Calculated properties

| Formula | System | Theory | Remark | Result |
|---|---|---|---|---|
| HF adsorbed on clean Si(100)-p(2×2) with tilted dimers, 1.7 molecules nm⁻² | reaction HF(g) → HF(surface, split or whole), 1.18 nm² surface cell | RPA@PBEsol//r2SCAN+rVV10 | r2SCAN+rVV10 missed its lab check on metals | mean reaction energy between zero coverage and this coverage -2.93 eV |
| initially bare Si0.5Ge0.5(100), with buckled dimers (p(2×2)), after adsorbing 9.8 Br per nm² | reaction 1/2 Br2(g) → Br(surface), 1.23 nm² surface cell | RPBE//r2SCAN+rVV10 | r2SCAN+rVV10 missed its lab check on metals; a rebuilt layer, which a real surface needn't reach; one random arrangement of the alloy | mean reaction energy between zero coverage and this coverage -1.19 eV; ΔE_r averaged over the coverage interval starting at 8.2 nm⁻² and ending at this coverage -0.39 eV |
| initially unpassivated aluminum (111) surface with fluorine adsorbed to an areal density of 7.3 atoms/nm² | reaction F(g) → F(surface), 0.83 nm² surface cell | r2SCAN+rVV10 | this method missed its lab check; a rebuilt layer, which a real surface needn't reach | mean reaction energy between zero coverage and this coverage -5.44 eV |
| initially bare monoclinic HfO2(-111), after replacing 3.1 O per nm² by 2 Br each | reaction O(surface) + Br2(g) → 2 Br(surface) + 1/2 O2(g), 1.31 nm² cell | r2SCAN+rVV10 | not checked against measurements | mean reaction energy between zero coverage and this coverage -0.42 eV |
| initially unpassivated copper (110) surface with hydrogen adsorbed to an areal density of 5.6 atoms/nm² | reaction 1/2 H2(g) → H(surface), 0.72 nm² surface cell | RPBE//r2SCAN+rVV10 | r2SCAN+rVV10 missed its lab check | mean reaction energy between zero coverage and this coverage -0.01 eV; ΔE_r averaged over the coverage interval starting at 2.8 nm⁻² and ending at this coverage -0.04 eV |
| (0001) surface of β-Si3N4 carrying 6.0 fluorine atoms and 6.0 NH groups per nm², following HF adsorption to a coverage of 5.3 nm⁻² | reaction HF(g) → HF(surface, split or whole), 1.50 nm² surface cell | RPBE//r2SCAN+rVV10 | not checked against measurements; a rebuilt layer, which a real surface needn't reach | mean reaction energy between zero coverage and this coverage -0.71 eV; ΔE_r averaged over the coverage interval starting at 4.0 nm⁻² and ending at this coverage -0.80 eV |
| initially unpassivated molybdenum (110) surface with nitrogen adsorbed to an areal density of 14.3 atoms/nm² | reaction N(g) → N(surface), 0.84 nm² surface cell | r2SCAN+rVV10 | this method missed its lab check; a rebuilt layer, which a real surface needn't reach | mean reaction energy between zero coverage and this coverage -6.24 eV |
| rearranged variant of OH/a-SiO2 after 2.8 F-for-OH substitutions per nm² | reaction OH(surface) + HF(g) → F(surface) + H2O(g), 1.45 nm² surface cell | HSE06//r2SCAN+rVV10 | not checked against measurements; one patch of a glass that a learned potential made | mean reaction energy between zero coverage and this coverage -0.37 eV; ΔE_r averaged over the coverage interval starting at 1.4 nm⁻² and ending at this coverage -0.36 eV |
| Br/TiN(100) with 1.4 Br atoms nm⁻² adsorbed on the originally clean surface | reaction HBr(g) → Br(surface) + 1/2 H2(g), 0.71 nm² surface cell | rev-vdW-DF2//r2SCAN+rVV10 | not checked against measurements | mean reaction energy between zero coverage and this coverage -1.75 eV |